{"formula": "ilmenite-type nickel titanium oxide", "xc": "r²SCAN+rVV10", "remark": "the highest polar mode's", "TO phonon at Γ [cm⁻¹]": 679}
{"formula": "cubic perovskite potassium magnesium trifluoride", "xc": "revTPSS", "remark": "the highest polar mode's", "TO phonon at Γ [cm⁻¹]": 453}